Computed values

Compound & Symmetry & Method & Result \\
\hline
trigonal Rh2Ni2Ca3As4 & P-3m1 & r²SCAN & density of states at the Fermi level 0.64 per eV per atom \\
tetragonal Au2NbTa2 & I4/mmm & r²SCAN & bare conduction-electron plasma energy Ep 4.10 eV; lowest of the three principal unscreened plasma energies 3.34 eV; lowest volume plasmon energy Ep 15.88 eV; solar absorptance at zero transmittance 45 %; light transmittance τv of a 10 nm layer 19 %; spectral extent of optical hyperbolicity 0.00 eV \\